Computed values

Crystal	Space group	System	Functional	Remark	Result
Nb<sub>2</sub>MoReS<sub>8</sub>	Pmm2	neutral Mo on the Nb site (site 1 of 2), calculated in a cell of 24 atoms	GFN1-xTB (tight binding)	doubtful: it relaxed to a cell whose proportions differ from the given one's by over 8%	DOS within ~0.4 eV of E<sub>F</sub> 0.244 states/eV per atom
YCo<sub>5</sub>	P6/mmm	-	LDA	-	heat of formation -0.08 eV per atom